DFT results

Q: What does r2SCAN+rVV10 give for the reaction N-SiH2I* + NH2 → N-SiHI* + NH3 (hydrogen abstraction by a radical; following N-H* + SiH2I2 → N-SiH2I* + HI; the grafted Si is bonded to one NH of the surface) on β-Si3N4(0001) with 6.0 NH2 and 6.0 NH per nm² (1.50 nm² cell)?
A: The TS bond length of the new N-H bond is 1.65 Å, the TS bond length of the scissile Si-H bond is 1.55 Å and the imaginary wavenumber of the transition state (lower limit) is 302 1/cm.

Q: What does r2SCAN+rVV10 give for the reaction SiMe3(NHSiMe3) → hmds* + H* (by N-H scission; SiMe3(NHSiMe3) = hexamethyldisilazane) on clean Cu(111) (0.88 nm² surface unit cell) (remark: crowded by its periodic images)?
A: The dTS(N–H) of the bond cleaved in the reaction is 1.66 Å and the lower limit on the imaginary-mode wavenumber at the TS is 1051 1/cm.

Task: estimate the r2SCAN+rVV10 result for the reaction N-AlMe2* + NH2 → N-AlMe(CH2)* + NH3 (hydrogen abstraction by a radical; following N-H* + AlMe3 → N-AlMe2* + CH4; the grafted Al is bonded to one N and one NH2 of the surface) on AlN(101̄0) with every surface Al capped by one NH₂ and every surface N by one H (0.93 nm² surface cell).
Answer: TS bond length of the new N-H bond 1.40 Å, TS bond length of the scissile C-H bond 1.24 Å and imaginary wavenumber of the transition state (lower limit) 909 1/cm

Task: estimate the r2SCAN+rVV10 result for the reaction SiMe3(NHSiMe3) → hmds* + H* (by N-H scission; SiMe3(NHSiMe3) = hexamethyldisilazane) on clean Ru(0001) (1.01 nm² surface unit cell).
Answer: dTS(N–H) of the bond cleaved in the reaction 1.49 Å and lower limit on the imaginary-mode wavenumber at the TS 1151 1/cm

Q: What does r2SCAN+rVV10 give for the reaction O-AlEt2* + NH2 → O-AlEt(CH2CH2)* + NH3 (hydrogen abstraction by a radical; following O-H* + AlEt3 → O-AlEt2* + C2H6; the grafted Al is bonded to one O and one OH of the surface) on SiO₂(101) (α-cristobalite, 4.9 single silanols/nm²) (1.63 nm² surface cell)?
A: The TS bond length of the new N-H bond is 1.54 Å, the TS bond length of the scissile C-H bond is 1.20 Å and the imaginary wavenumber of the transition state (lower limit) is 381 1/cm.

Q: What does r2SCAN+rVV10 give for the reaction NH2* + H* → NH3(g) (recombinative desorption) at two neighbouring top atoms (Sc-NH2 and Ga-H) on H-passivated GaN(0001), except at the reaction site (θ_H = 0.75 ML, cell area 1.05 nm²) (remark: the surface rearranged as it relaxed)?
A: The transition-state interatomic distance of the N–H bond made in the reaction is 1.44 Å, the TS bond length of the Ga–H bond that is cleaved is 1.79 Å, the TS bond length of the Sc–N bond that is cleaved is 2.13 Å and the lower bound on ν‡ (imaginary mode, absolute value) is 1151 1/cm.

Q: What does r2SCAN+rVV10 give for the reaction NH2* + H* → NH3(g) (recombinative desorption) at two neighbouring top atoms (Al-NH2 and Ga-H) on otherwise H-covered GaN(0001) (H on three top atoms in four, 1.05 nm² cell)?
A: The transition-state interatomic distance of the N–H bond made in the reaction is 1.42 Å, the TS bond length of the Ga–H bond that is cleaved is 1.82 Å, the TS bond length of the Al–N bond that is cleaved is 1.89 Å and the lower bound on ν‡ (imaginary mode, absolute value) is 1184 1/cm.

Task: estimate the r2SCAN+rVV10 result for the etch step *NH + HF(g) → F (on 1 Ti) + *NH-H (HF splitting its H-F bond; once the site has reacted with 1 HF) on clean (100) surface of TiN (surface unit cell of 1.16 nm²).
Answer: r(N-H) at the TS, bond formed 1.37 Å, F-H separation at the saddle point (bond broken in the reaction) 1.11 Å and lower bound on the imaginary-mode wavenumber of the transition state 557 1/cm